Calculations on a-Ge0.1Sb0.23Se0.67 with r²SCAN with HSE06's shift (remark: a learned potential made the glass; this method failed a lab check: Tauc gap, between like materials) yield a calculated Tauc gap of 1.46 eV.